Simulation summary

We ran PET-OMAD-S (machine-learned potential) on the (100) surface of CdHgSSe (Pmn21) (6.3 Å film) and found that its specific surface energy is 0.27 J m-2.
When the PdRb₂Cl₃I(110) surface (Amm2, No. 38) (4.1 Å film) is calculated with r²SCAN+rVV10, the theoretical direct gap Eg,dir is 2.077 eV.
When the AuNaSe₂(010) surface (P2₁/c, No. 14) (12.5 Å film) is calculated with r2SCAN, the ⟨dNN⟩ is 2.578 angstrom, the film thickness measured between the outermost atomic centers is 11.18 angstrom and the shortest interatomic distance d_min is 2.359 angstrom.
We ran r²SCAN+rVV10 on the HfCu₂Ba₂S₅(010) surface (C2/m, No. 12) (7.8 Å film) and found that its theoretical direct gap Eg,dir is 1.583 eV.
When a neutral H interstitial defect in AgSrO₂ (P4/mmm, No. 123) (32-atom cell, from the pure elements) is calculated with HSE06 (remark: doubtful: it includes the strain energy of another functional's geometry), the formation enthalpy is -0.85 eV.
We ran r2SCAN on Sr on the Ca site (site 2 of 3) in Zn₄AuCa₅ (P4/mmm, No. 123) (10% Sr) and found that its mean density of states in a window of roughly ±0.4 eV centred on EF is 0.653 states/eV per atom.
We ran r²SCAN+rVV10 on a neutral vacant Cu site (next to 10 Cu and 2 Ni) in Cu₇Ni₂ (P-31m, No. 162) (27-atom cell) and found that its mean density of states in a window of roughly ±0.4 eV centred on EF is 0.568 states/eV per atom.
When CdPb₄Te₂Se₃ (Cm, No. 8) is calculated with PBEsol, the unit-cell edge length a is 7.537 angstrom, the unit cell dimension b is 4.359 angstrom, the unit cell dimension c is 17.85 angstrom, the theoretical density is 8.198 g cm⁻³, the ⟨dNN⟩ is 3.020 angstrom and the mean nearest-neighbour (NN) distance of tellurium for a coordination number of 6 is 3.146 angstrom.
When TiSr₄Ba₂O₈ (I4/mmm, No. 139) is calculated with r2SCAN (remark: doubtful: the cell and its end members may not have kept one structure), the excess enthalpy over a mechanical mixture of Fm-3m Sr₆TiO₈ and Fm-3m Ba₆TiO₈ is 33.33 meV/atom.
When Ru₄WV₅ (P4/mmm, No. 123) is calculated with PET-MAD-S 1.6 (machine-learned potential), the average volume per atom is 13.6 Å³ per atom.
When GaInO₃ (Cmc2₁, No. 36) is calculated with PBEsol+D3(BJ) (remark: doubtful: it relaxed to a cell whose proportions differ from the given one's by over 8%), the formation energy from the elements is -1.74 eV/atom.
We ran LDA on a neutral vacant Mo site (site 2 of 3) in Mo₃TiSe₄Te₄ (P3m1, No. 156) (36-atom cell) and found that its largest on-site spin moment is 0.000 μ_B.
When Mn₅V₄Nb (P4/mmm, No. 123) is calculated with HSE06 (remark: doubtful: it includes the strain energy of another functional's geometry), the formation energy from the elements is 0.47 eV/atom.
We ran r²SCAN+rVV10+SOC on W on the Hf site (8-fold site) in Hf₅Ge₃ (P6₃/mcm, No. 193) (1 in 20) (remark: doubtful: it includes the strain energy of another functional's geometry) and found that its ΔE_sub is 1.06 eV.
When the Mo₂Nb(001) surface (I4/mmm, No. 139) (9.5 Å film) is calculated with optPBE-vdW, the mean density of states in a window of roughly ±0.2 eV centred on EF is 1.689 states/eV per atom.
We ran HSE06 on Pb on the In site in SnIn₂MgAs₄ (I-42m, No. 121) (1 in 10) and found that its ΔE_sub is 1.37 eV.
We ran r²SCAN+rVV10 on a neutral vacant Se site in Cd₄S₃Se (Pm, No. 6) (32-atom cell, from the pure elements) and found that its formation enthalpy is 2.82 eV.
We ran PBEsol on a neutral vacant Nb site (site 7 of 7) in W₃Nb₁₃ (Amm2, No. 38) (32-atom cell) and found that its mean density of states in a window of roughly ±0.4 eV centred on EF is 1.101 states/eV per atom.
When a neutral vacant Sc site in Al₄ScN₅ (I-4m2, No. 119) (50-atom cell, from the pure elements) is calculated with r2SCAN, the formation enthalpy is 8.68 eV.
We ran PBEsol on the Cd₂EuSb₂(0001) surface (P-3m1, No. 164) (22.3 Å film) (remark: doubtful) and found that its mean density of states in a window of roughly ±0.2 eV centred on EF is 0.628 states/eV per atom.
When the (001) surface of NbNi2 (I4/mmm) (15.6 Å film) is calculated with WC (remark: doubtful: it includes the strain energy of another functional's geometry), the specific surface energy is 2.65 J m-2.
When a neutral H interstitial in Tl3OAt (P63/mmc) (30-atom cell) is calculated with r²SCAN+D3(BJ)-ATM, the cell spin magnetic moment is 1 μ_B and the largest on-site spin moment is 0.550 μ_B.
When IrCoCu₂S₄ (Pm, No. 6) is calculated with r2SCAN, the average volume per atom is 17.2 Å³ per atom.
We ran HSEsol on a freestanding sheet of ZrTeS₄ and found that its theoretical largest eigenvalue gap in the neighborhood of the Fermi level is 1.737 eV and its theoretical HOMO-LUMO gap is 1.737 eV.